| formula | space group | system | theory | (0/+1) donor level above the valence band [eV] | (0/+1) donor level below the conduction band [eV] |
|---|---|---|---|---|---|
| tetragonal HgBeTe2 | I-42d, tetragonal | Al replacing Be | DD-RSH-CAM | 2.11 | 0.02 |